hydrogenated amorphous silicon, with 10% H (modelled as H12Si108), one H2O molecule, at one cell's lowest site, centred 2.66 Å from the nearest atom of the undisturbed glass, closest contact H to H 1.77 Å, at rest / r2SCAN+rVV10 (remark: a learned potential made the glass; bonds of the glass change; for the intact gas, which may also react with the glass) / net molecular charge (Bader) -0.06 e / length of the molecule's longest bond 0.988 Å / largest atomic displacement u_max (glass atoms only) 0.66 Å / E_strain (glass) 0.41 eV
zinc-blende GeSi (space group F-43m), Y on Ge's site / r2SCAN with HSE06 band edges (remark: not converged with the cell's size; this method missed its lab check on levels) / zero-phonon line (ZPL) for electron capture at q = 0 0.77 eV / reorganisation energy λ for electron capture by a centre of charge 0 0.20 eV / average phonon energy ⟨ħω⟩ for electron trapping at a defect of charge 0 22 meV / lower bound on the Huang–Rhys factor S for electron capture in charge state 0 9.4 / classical barrier for nonradiative electron capture in the 0 charge state 0.39 eV / full width at half maximum of the emission band at 300 K for electron capture at charge 0 0.25 eV